{"formula": "reaction chd* → cyclo[CH2CHCHCHCHCH]* + H* on Ir(111) precovered with 1.9 (MeCp) per nm²", "case": "1.61 nm² cell, chd: 1,3-cyclohexadiene", "xc": "harmonic transition-state theory on optB88-vdW//rev-vdW-DF2", "remark": "the same calculation in rev-vdW-DF2 missed its lab check on clean surfaces' barriers; may be too fast, as any rise to the separated fragments isn't counted", "log10 of the forward rate constant in s⁻¹ at 200 °C": 6.1, "log10 of the forward rate constant in s⁻¹ at 300 °C": 7.4, "log10 of the forward rate constant in s⁻¹ at 400 °C": 8.3}
{"formula": "orthorhombic iridium monosilicide", "sg": "#62", "case": "F_{i} migration, at rest F takes a site of Si and pushes that atom out, in the fastest direction, along [010], under 1 bar each of HF and H2, as if the solution stayed dilute and no compound formed", "xc": "PBEsol + harmonic transition-state theory on rescaled r2SCAN geometries and vibrations", "remark": "not checked against measurements; the barrier along one axis is at rougher settings; one hop wasn't confirmed by a DFT saddle, so a barrier may be higher", "base-10 logarithm of the permeability in atoms per meter per second at 100 °C": -35.4, "base-10 logarithm of the permeability in atoms per meter per second at 400 °C": -12.2, "base-10 logarithm of the permeability in atoms per meter per second at 800 °C": -1.2}
{"formula": "silver-doped HfO2 in the polar Pca2_1 phase, Ag on 6.25% of cation sites with compensating V_O on 4.69% of O sites", "case": "stress-free, one quasi-random Hf30Ag2O61 cell", "xc": "r2SCAN+rVV10", "one third of the trace of the static dielectric tensor at fixed strain": 22.6, "static dielectric constant for E ∥ a (long axis), clamped cell": 19.9, "static dielectric constant along b at fixed strain": 22.0, "κ along the polar axis c (static, fixed strain)": 25.8}
{"formula": "gaseous c-C4HF7", "case": "name: heptafluorocyclobutane", "xc": "binary-encounter-Bethe (BEB) theory on G0W0 levels//ωB97X-D3(BJ)", "remark": "this method missed its lab check", "maximum total electron-impact ionization cross section [Å²]": 14.2}
{"formula": "bilayer of GaSe-type Ga2SSe (S-Ga-Ga-Se from the bottom) on GaSe sliding from AbbA BaaB to AbbA CbbC stacking", "case": "sites lettered from the bottom, anions in capitals, strained to a common lattice", "xc": "DFT-LDA", "remark": "not checked against measurements", "peak interlayer shear stress (out of AbbA CbbC stacking) [MPa]": 321}
{"formula": "near-interface Ge dangling bond with three Ge back-bonds at SiO2/Ge(001)", "case": "0.7 Å into the Ge from interface 1, total charge 0, reaction: Ge• + HCl → Ge-Cl + H", "xc": "HSE06 hybrid DFT", "remark": "one path at one site in one model; the released atom ends up bonded, not free; an end point may not be fully relaxed; the reactants have a lower arrangement; not checked against measurements", "energy difference between final and initial states, E_f − E_i [eV]": -0.23}
{"formula": "interstitial H near the pseudomorphic Al0.5Ga0.5N/GaN(0001) interface", "case": "0.1 Å into the Al0.5Ga0.5N from interface 2, the N face, (000-1), of GaN against Al0.5Ga0.5N, bonded to 1 Ga + 1 N at charge +1, bonded to 2 Al + 1 Ga at charge -1, Fermi level at the VBM of GaN, against H2 molecules", "xc": "HISS", "remark": "one site in one model; not checked against measurements", "formation energy, charge state +1 [eV]": -1.10, "formation energy, charge state 0 [eV]": 3.07, "formation energy, charge state -1 [eV]": 5.17}
{"formula": "reaction Ni(iPr-amd)2* → Ni(iPr-amd)* + iPr-amd* on Al/Ni-terminated NiAl(110) precovered with 12.2 Al per nm²", "case": "1.64 nm² cell, iPr-amd: N,N'-diisopropylacetamidinate", "xc": "optB88-vdW//rev-vdW-DF2", "remark": "the same calculation in rev-vdW-DF2 missed its lab check on clean surfaces' barriers; the saddle has no imaginary mode on a rigid slab; the surface itself rearranges", "transition-state energy relative to the gas-phase reactant [eV]": -3.65}
{"formula": "gaseous Al(NH2)2", "case": "name: diamidoaluminium", "xc": "binary-encounter-Bethe (BEB) theory on Hartree-Fock orbitals with an ωB97M-V threshold", "remark": "this method missed its lab check", "maximum total electron-impact ionization cross section [Å²]": 8.40}
{"formula": "the gas-phase ligand exchange ScH2Cl + AlH3 → ScH3 + AlH2Cl", "xc": "collision-limit rate theory on ωB97M-V//ωB97X-D3(BJ)", "remark": "not checked against measurements; no saddle was found, and the real rate may be far lower; the pair may be trapped as a complex", "base-10 logarithm of an upper bound on the probability of reaction per collision (100 °C, high-pressure limit)": -9.2, "base-10 logarithm of an upper bound on the probability of reaction per collision (200 °C, high-pressure limit)": -7.3, "base-10 logarithm of an upper bound on the probability of reaction per collision (300 °C, high-pressure limit)": -6.0, "base-10 logarithm of an upper bound on the probability of reaction per collision (400 °C, high-pressure limit)": -5.1}
{"formula": "magnesium oxide", "case": "Ag substitutional on Mg (Ag_{Mg}), charge -1, atom: O with 5 Mg at 1.95 to 2.10 Å and 1 Ag at 2.31 Å, 2.3 Å from the defect", "xc": "PBEsol ΔSCF on r2SCAN geometries", "remark": "such values missed their lab check", "O 1s core-electron binding energy shift (ΔCEBE) relative to the pristine lattice [eV]": -0.92}
{"formula": "interstitial O in a-InGaZnO4 cooled at a rate of 3 K ps⁻¹", "case": "at a site where it rests at charge 0 as a peroxide ion, with O bonded to Ga at 2.01 Å, In at 2.19 Å, In at 2.30 Å, and O bonded to Zn at 1.96 Å, In at 2.42 Å, Fermi level at the conduction band minimum, against ½O2", "xc": "r2SCAN meta-GGA", "remark": "a learned potential made the glass; not checked against measurements, and a related check on crystals missed; one site in one model", "formation energy of the defect in the 0 charge state [eV]": 1.02, "formation energy of the defect in the -2 charge state [eV]": -0.56}